Simulation summary

near-interfacial V_O center in the SiO₂ (amorphous)/β-Ga₂O₃(-201) stack, site with 3 Ga nearest neighbours, 1.0 Å into β-Ga₂O₃ from interface 1 by r2SCAN (remark: one site in one model; a metastable level in HSE06; the same calculation in HSE06 missed its lab check) => E(+2/+1) − EV(β-Ga₂O₃) 1.68 eV, E(+1/0) − EV(β-Ga₂O₃) 1.40 eV
O vacancy with added S near the interface of amorphous Al₂O₃ on β-Ga₂O₃(-201), 1.1 Å into the a-Al₂O₃ from interface 1 by HSE06 (remark: one site in one model; includes a wider rearrangement of the stack; this method missed its lab check) => E(+2/0) − EV(β-Ga₂O₃) 2.10 eV